DFT results

A Pt_Al center in wurtzite aluminum nitride (P6₃mc) (charge +1, spin 1, about C3v symmetry, nucleus: Pt with 4 N at 2.03 to 2.05 Å, part of the defect and with the most spin) was studied in PBEsol on HSE06 geometries (remark: transition-metal guests' couplings missed their lab check; the orbital term is left out, and may be large), where its axial ¹⁹⁵Pt hyperfine coupling b (A∥ = a + 2b) equals -215 MHz.